DFT results

Task: estimate the PW6B95-D3(BJ)//ωB97X-D3(BJ) result for the bimolecular gas-phase exchange MoCl4 + BH3 → MoHCl3 + BH2Cl (remark: not checked against measurements).
Answer: reaction enthalpy at 298 K 8.1 kJ/mol

Q: What does ωB97M(2)//PBE0-D3(BJ) give for the gas-phase reaction TaH5 + H2S → TaH4(SH) + H2 (remark: not checked against measurements)?
A: The reaction enthalpy at 298 K is -142.4 kJ/mol.

Task: estimate the ωB97M-V//PBE0-D3(BJ) result for the gas-phase reaction Rh(Me-amd)(CO)2 → Rh(Me-amd)(CO) + CO (Me-amd: N,N'-dimethylacetamidinate) (remark: not checked against measurements).
Answer: reaction enthalpy at 298 K 198.1 kJ/mol

Task: estimate the PW6B95-D3(BJ)//ωB97X-D3(BJ) result for the gas-phase insertion MoCl5 + SiH2 → Mo(SiH2Cl)Cl4 (remark: the same calculation in ωB97M-V missed its lab check on transition metals' reaction enthalpies).
Answer: reaction enthalpy at 298 K -295.8 kJ/mol